Computed values

* CdI2-type silicon(IV) sulfide, vanadium atom occupying a Si lattice site, 1 of 9 replaced: HSE06+D3(BJ) (remark: doubtful) calculated widest gap near the Fermi level 0.870 eV
* AgRbO₂ (Pmmm), neutral O vacancy, 32-atom simulation cell: PBEsol+D3(BJ) calculated widest gap near the Fermi level 0.479 eV, calculated gap between filled and empty levels 0.479 eV
* Sn₂CdMg₃O₈ (C2/m), Sb atom occupying a Sn lattice site, 1 of 4 replaced: HSE calculated widest gap near the Fermi level 2.296 eV, calculated gap between filled and empty levels 0.000 eV
* InNaRb₂I₄ (P2/m): r²SCAN calculated widest gap near the Fermi level 3.097 eV, calculated gap between filled and empty levels 3.097 eV